First-principles data

| Crystal | Symmetry | System | Theory | Remark | Result |
|---|---|---|---|---|---|
| Mg2NbPd3 | P4/mmm | +1% biaxial strain in the (100) plane | vdW-DF | - | density of states within about 0.2 eV of the Fermi level 0.447 states/eV per atom; energy relative to the unstrained cell 2.153 meV/atom; mean in-plane stress, positive in tension 1.935 GPa |
| NbTa2Ge2Si4 | C222 | - | r²SCAN | - | density of states within about 0.2 eV of the Fermi level 0.342 states/eV per atom |
| AuInPd | R-3m | - | PBEsol | - | density of states within about 0.2 eV of the Fermi level 0.353 states/eV per atom |
| Sn2Pb5Si | P3m1 | - | HSE06 | - | density of states within about 0.2 eV of the Fermi level 0.187 states/eV per atom; shear modulus (Hill average) 15.06 GPa; Young's modulus (Hill average) 39.61 GPa; elastic constant C11 54.90 GPa; elastic constant C12 27.69 GPa; elastic constant C13 23.11 GPa |
| Ti4InO2S | P-6m2 | - | LDA (VWN) | doubtful: the average over energy may be far from the value at the Fermi level itself, and can even change the other way | density of states within about 0.2 eV of the Fermi level 0.665 states/eV per atom |
| ZrAl3-type Pd3In | I4/mmm | +2% uniaxial strain along [001], other dimensions held | MGGAC | - | density of states within about 0.2 eV of the Fermi level 0.294 states/eV per atom |
| wolfram | Pm-3n | (110) biaxial strain, ε_∥ = +2.4%, ε_⊥ = 0 | LDA | - | density of states within about 0.2 eV of the Fermi level 0.324 states/eV per atom; energy relative to the unstrained cell 40.48 meV/atom; mean in-plane stress, positive in tension 16.38 GPa |
| V2TaSn | Cmcm | -0.75% biaxial strain parallel to (001) | rev-vdW-DF2 | - | density of states within about 0.2 eV of the Fermi level 0.879 states/eV per atom |
| Ti2GaSb3 | P-4m2 | - | OFR2 | - | density of states within about 0.2 eV of the Fermi level 0.457 states/eV per atom |
| Ti3RuAl3Sn2 | P-62m | - | HSE06 | - | density of states within about 0.2 eV of the Fermi level 0.442 states/eV per atom |
| Ni2CuAl3 | Cmmm | - | HSE12s | - | density of states within about 0.2 eV of the Fermi level 0.204 states/eV per atom |
| LaNiCuSi | P63mc | - | WC | - | density of states within about 0.2 eV of the Fermi level 0.663 states/eV per atom |
| CoPtSi4 | P4/mmm | - | LAK | - | density of states within about 0.2 eV of the Fermi level 0.205 states/eV per atom |
| ZrIrRhNi | Pmmm | - | r²SCAN | - | density of states within about 0.2 eV of the Fermi level 0.884 states/eV per atom; mean Fermi velocity 3.577 10⁵ m/s; Drude plasma energy (mean over directions) 5.215 eV; resistivity times mean free path, ρλ (mean over directions) 8.446 10⁻¹⁶ Ω m² |
| NiAl4 | R-3m | - | PBEsol | - | density of states within about 0.2 eV of the Fermi level 0.418 states/eV per atom |
| Hf2Ge | I4/mcm | +3% uniaxial strain along [100] | WC | doubtful | density of states within about 0.2 eV of the Fermi level 0.376 states/eV per atom |
| TiMoGe | Pmmn | - | r²SCAN | - | density of states within about 0.2 eV of the Fermi level 0.575 states/eV per atom |
| BiInSb2S6 | Imm2 | - | WC | doubtful: it relaxed to a cell whose proportions differ from the given one's by over 8% | density of states within about 0.2 eV of the Fermi level 0.404 states/eV per atom |
| HfSTe | P-3m1 | - | HSE06 | - | density of states within about 0.2 eV of the Fermi level 0.202 states/eV per atom |
| Pd3InSnSe2 | R-3m | - | PBEsol | - | density of states within about 0.2 eV of the Fermi level 0.607 states/eV per atom; shear modulus (Hill average) 20.62 GPa; Young's modulus (Hill average) 57.04 GPa; elastic constant C11 99.99 GPa; elastic constant C12 65.63 GPa; elastic constant C13 61.46 GPa |
| Au2Cu | Immm | in the Au2Ag lattice | LDA | - | density of states within about 0.2 eV of the Fermi level 0.298 states/eV per atom; mean Fermi velocity 10.53 10⁵ m/s |
| Pt3S2Se4 | P-3m1 | - | rev-vdW-DF2 | - | density of states within about 0.2 eV of the Fermi level 0.219 states/eV per atom; shear modulus (Hill average) 34.86 GPa; Young's modulus (Hill average) 85.34 GPa; elastic constant C11 182.6 GPa; elastic constant C12 57.34 GPa; elastic constant C13 32.12 GPa |
| dicalcium cuprate | Immm | under uniaxial strain of -2% in the [100] direction | MS2 | - | density of states within about 0.2 eV of the Fermi level 0.116 states/eV per atom |
| Ba2In6BiSb | Amm2 | - | rMS-RPBEl | - | density of states within about 0.2 eV of the Fermi level 0.411 states/eV per atom |
| W4Nb3Mo | Cm | - | r²SCAN | - | density of states within about 0.2 eV of the Fermi level 0.465 states/eV per atom |
| W6AlGe | Pm-3 | - | r²SCAN | - | density of states within about 0.2 eV of the Fermi level 0.417 states/eV per atom |
| Ti2GaAl | Fm-3m | on the lattice of Sc2GaAl | WC | - | density of states within about 0.2 eV of the Fermi level 1.589 states/eV per atom; mean Fermi velocity 2.296 10⁵ m/s; spin polarisation near the Fermi level 4.02 %; largest spin moment on one atom 0.163 μB |
| TaRhNi2 | I-4m2 | - | r²SCAN | - | density of states within about 0.2 eV of the Fermi level 0.719 states/eV per atom; mean Fermi velocity 2.989 10⁵ m/s; Drude plasma energy (mean over directions) 4.221 eV; Drude plasma energy (in the basal plane) 4.226 eV; Drude plasma energy (along c) 4.208 eV; resistivity times mean free path, ρλ (mean over directions) 11.36 10⁻¹⁶ Ω m² |
| ZnSc2InN | P4/mmm | on the lattice of MgSc2InN | PBEsol | - | density of states within about 0.2 eV of the Fermi level 0.376 states/eV per atom; Drude plasma energy (in the basal plane) 3.549 eV; resistivity times mean free path, ρλ (mean over directions) 21.82 10⁻¹⁶ Ω m²; resistivity times mean free path, ρλ (in the basal plane) 19.84 10⁻¹⁶ Ω m² |
| Si2CGe | Pmn21 | under uniaxial strain of +1.2% in the [010] direction | PBEsol | - | density of states within about 0.2 eV of the Fermi level 0.181 states/eV per atom; energy relative to the unstrained cell 1.192 meV/atom; uniaxial stress, positive in tension 1.550 GPa |
| BaAuGe | P-6m2 | - | LDA (VWN) | - | density of states within about 0.2 eV of the Fermi level 0.866 states/eV per atom; mean Fermi velocity 3.363 10⁵ m/s |
| Ti4CuAl3 | P4/mmm | - | r²SCAN | - | density of states within about 0.2 eV of the Fermi level 0.737 states/eV per atom |